When antipolar orthorhombic (Pbca) Hf0.5Zr0.5O2 with uncompensated vacancies on 1.56% of the O sites (clamped to the polar phase's (111) plane at 0% biaxial strain, in its own lowest orientation, one quasi-random Hf16Zr16O63 cell) is calculated with r²SCAN (remark: not checked against measurements), the calculated E_gap (counting any defect levels) is 1.78 eV.
When wurtzite ZnO with 8.33% Be on the cation sublattice ((0001) film at 0% biaxial strain, one quasi-random Zn44Be4O48 cell, uniform polarization reversal through the layered hexagonal structure) is calculated with HSE06 on r2SCAN+rVV10 geometries, the calculated E_gap (at the transition state) is 3.01 eV.